Simulation summary

r2SCAN meta-GGA gives the monoclinic ditellurium pentoxide(102) surface [P2$_1$, no. 4] (terminated by O (out of TeO), with Te (out of TeO), O (out of 3 O), O (out of TeO), Te (out of TeO), 2 O (out of 3 O), O (out of TeO), Te (out of TeO) and 3 O beneath) an occupied surface-state energy relative to the VBM of 0.30 eV and a mean in-plane tensile surface stress of 0.0 N/m.

r2SCAN+rVV10 gives a substitutionally disordered alloy of Pb$_{0.933}$Ag$_{0.067}$Te [Fm-3m, no. 225] a ΔH$_{mix}$ of 20.9 meV/atom, an alloy interaction parameter of 0.672 eV per shared site, a net spin moment m$_s$ of 0.00 μB per atom, a volumetric mass density of 8.15 g/cm³ and an excess volume relative to Vegard's law of -0.1 %.

r2SCAN meta-GGA predicts that the (10-10) surface of Sc3N2 [P-3m1] (ending in half a plane of Sc over ScN) has a mean in-plane tensile surface stress of 0.4 N/m.

r2SCAN with HSE06 band edges gives Cu on Ga's site in Cu2Ga2Se3S [C2] (remark: further charges may be stable) a (0/2-) defect level above the top of the valence band of 0.66 eV and a (0/2-) defect level below the bottom of the conduction band of 0.88 eV.